Calculated properties

α-quartz SiO2 (space group P3221), B on Si's site next to N on O's site, charge +1, spin 1/2, about C1 symmetry, nucleus: O with 1 B at 1.32 Å and 1 Si at 1.65 Å, 2.4 Å from the atom with the most spin by PBEsol on HSE06 geometries => isotropic ¹⁷O HFCC -9.57 MHz, axial component of the ¹⁷O hyperfine tensor, (A∥ − A_iso)/2 -2.35 MHz, ¹⁷O quadrupole coupling constant -4.79 MHz, spin-up minus spin-down electron count in the atom's Voronoi cell 0.014 electrons
monoclinic hafnium dioxide (space group P21/c, #14), vacancy on the oxygen sublattice neighboring a substitutional titanium impurity at the hafnium site, charge +1, spin 1/2, on the O site with 3 Hf at a mean 2.08 Å, about C1 symmetry, nucleus: O with 1 Ti at 2.12 Å and 3 Hf at 2.13 to 2.21 Å, 2.12 Å from the atom with the most spin by r2SCAN on HSE06 geometries (remark: in a test radical the isotropic part was over 25% off the all-electron value) => isotropic ¹⁷O HFCC -6.72 MHz, axial component of the ¹⁷O hyperfine tensor, (A∥ − A_iso)/2 -2.67 MHz
α-aluminium oxide, substitutional yttrium impurity at the aluminum site, charge +1, spin 1/2, about C1 symmetry, nucleus: O with 3 Al at 1.88 to 1.99 Å, with the most spin by HSE => isotropic ¹⁷O HFCC -44.2 MHz, axial component of the ¹⁷O hyperfine tensor, (A∥ − A_iso)/2 -105 MHz, ¹⁷O quadrupole coupling constant -11.2 MHz, EFG asymmetry parameter η 0.27, spin-up minus spin-down electron count in the atom's Voronoi cell 0.651 electrons, local s-channel spin population (PAW-sphere projection) 0.010 electrons